{"formula": "GeSb₂Se₄", "case": "nanosheet", "xc": "HSE06", "remark": "doubtful: the step to a band edge, which was taken from another method's bands, may not hold here", "ionization potential (IP) [eV]": 5.07}
{"formula": "Sn₂CO₂", "case": "nanosheet", "xc": "HSE06@PBE", "ionization potential (IP) [eV]": 7.95}
{"formula": "Mg₂SnSe₆O", "case": "nanosheet", "xc": "r²SCAN+D3(BJ)", "remark": "doubtful", "ionization potential (IP) [eV]": 6.36}
{"formula": "ScGe2SbSe5", "case": "sheet", "xc": "PBEsol", "remark": "doubtful", "ionization potential (IP) [eV]": 4.87}
{"formula": "chromium oxybromide", "case": "nanosheet, -1.5% in-plane biaxial strain", "xc": "PBE+U", "ionization potential (IP) [eV]": 6.08}
{"formula": "Sb2Te3", "case": "sheet", "xc": "LDA", "ionization potential (IP) [eV]": 4.98}
{"formula": "cadmium fluoride", "case": "nanosheet, +3.2% uniaxial strain along the shortest lattice vector", "xc": "PBE+D3", "ionization potential (IP) [eV]": 8.74}
{"formula": "molybdenum disulfide", "case": "nanosheet, +0.8% in-plane uniaxial strain perpendicular to the shortest lattice vector", "xc": "LDA", "ionization potential (IP) [eV]": 6.11}
{"formula": "gallium nitride", "case": "nanosheet", "xc": "r²SCAN+D4", "ionization potential (IP) [eV]": 5.52}
{"formula": "LaOBiS2", "case": "sheet", "xc": "PBEsol", "ionization potential (IP) [eV]": 5.31}
{"formula": "TiSn₂S₆", "case": "nanosheet", "xc": "HSE03", "ionization potential (IP) [eV]": 6.82}
{"formula": "Ti2S3Se", "case": "sheet, on the lattice of Hf2S3Se", "xc": "r2SCAN", "ionization potential (IP) [eV]": 6.39}
{"formula": "WSeTe", "case": "nanosheet", "xc": "HSEsol", "ionization potential (IP) [eV]": 5.23}
{"formula": "tungsten disulfide", "case": "nanosheet, +0.5% in-plane uniaxial strain perpendicular to the shortest lattice vector", "xc": "HSE06@PBE", "ionization potential (IP) [eV]": 5.89}
{"formula": "AgBiCl₄", "case": "nanosheet", "xc": "HSE06@PBE", "ionization potential (IP) [eV]": 7.38}
{"formula": "ScInSe₂Te", "case": "nanosheet", "xc": "HSE06", "remark": "doubtful", "ionization potential (IP) [eV]": 6.21}